When cubic GaSiV6 (space group Pm-3) is calculated with r²SCAN, the silicon 3p occupation number per atom is 3.2 and the band center ε_3p − E_F of occupied Si states is -3.58 eV.

When C3H3MnNaO6 (space group P213) is calculated with r²SCAN+U+rVV10, the E_form is -1.29 eV/atom.

When rhombohedral CaNi9Zr2 (space group R-3m) is calculated with r²SCAN, the cell volume per atom is 13.4 Å³ per atom.

We ran r²SCAN on Ge2Ta2O8(SO4) (space group Cc) and found that its cell volume per atom is 15.5 Å³ per atom.

When monoclinic Br8Ga2V (space group C2/m) is calculated with HSE, the calculated min. direct gap is 3.18 eV.

We ran r²SCAN on monoclinic F4SnTl2 (space group P21/m) and found that its distance to the convex hull is 43 meV/atom, its cohesive energy E_c is 3.66 eV/atom, its mass per unit volume is 7.03 g/cm^3 and its SOC-corrected formation energy is -2.037 eV/atom.

We ran r²SCAN on tetragonal NbSiTi2 (space group P4/mmm) and found that its Ti-3d N(E_F) per eV per Ti atom is 0.77, its Nb-4d N(E_F) per eV per Nb atom is 0.71 and its Si-3p N(E_F) per eV per Si atom is 0.12.

When orthorhombic B3CuIr4 (space group Pmmm) is calculated with r²SCAN, the electronic density of states at the Fermi level N(E_F) is 0.31 per eV per atom.

When monoclinic In2Ir3Sn2 (space group C2/m) is calculated with r²SCAN, the iridium 5d occupation number per atom is 8.1, the band center ε_5d − E_F of occupied Ir states is -2.79 eV, the indium 5s occupation number per atom is 1.2, the band center ε_5s − E_F of occupied In states is -5.92 eV, the indium 5p occupation number per atom is 1.9 and the band center ε_5p − E_F of occupied In states is -3.89 eV.

We ran r²SCAN on Sr3IrAg (space group C2/m) and found that its electronic density of states at the Fermi level N(E_F) is 0.54 per eV per atom.

When monoclinic CsO3RhSr (space group C2/m) is calculated with HSE, the calculated energy band gap is 0.00 eV.

When AgIn5 (space group P4/mmm) is calculated with r²SCAN, the worst-axis resistivity scaling figure of merit ρ_0 × λ is 8.73 ×10⁻¹⁶ Ω m².

We ran r²SCAN shifted to the HSE06 gap on Rb5PuO6 (space group C2/m) and found that its refractive index at 589 nm for light polarized at 8° to a is 1.92, its refractive index n_b at 589 nm is 1.93 and its refractive index at 589 nm for light polarized nearly perpendicular to the ab plane is 1.95.

When orthorhombic AgHgO4P (space group Fdd2) is calculated with r²SCAN, the a-axis hole effective mass is 2.2 mₑ, the c-axis hole effective mass is 3.7 mₑ and the m*_h,b is 4.3 mₑ.

We ran r²SCAN+rVV10 on monoclinic C5H11NO5 (space group Cc) and found that its m_e* at 12° from the (100) plane normal is 5.1 mₑ, its conduction-band effective mass at 12° from the c axis is 8.5 mₑ and its effective electron mass in the b direction is 12 mₑ.

We ran HSE on Zr4ON (space group I41md) and found that its calculated energy band gap is 0.00 eV.